MS-B86bl predicts that Au4B (R-3m) (remark: doubtful: it includes the strain energy of another functional's geometry) has a formation enthalpy of 0.25 eV/atom. DFT (LDA) gives cubic CoCuAl4O8 (F-43m, cubic) (remark: doubtful: it includes the strain energy of another functional's geometry) a formation enthalpy of -2.73 eV/atom. DFT-r2SCAN predicts that Ru4O5 (Cmcm) has a formation enthalpy of -0.45 eV/atom. DFT-r2SCAN predicts that monoclinic TaNb4Ru5 (P2/m, monoclinic) has a formation enthalpy of -0.33 eV/atom. DFT-r2SCAN predicts that trigonal PbZn5Se6 (P3m1, trigonal) has a formation enthalpy of -0.75 eV/atom. MACE-MPA-0 (machine-learned potential) predicts that tetragonal RbPbCl3 (I4/mcm, tetragonal) has a formation enthalpy of -1.62 eV/atom. PET-OMAD-S+D3(BJ) (machine-learned potential) gives tetragonal AuGaTe2 (I-42d, tetragonal) a formation enthalpy of -0.06 eV/atom. DFT-r2SCAN gives FeNi5Au2N2 (I4/mmm) (remark: doubtful) a formation enthalpy of -0.10 eV/atom.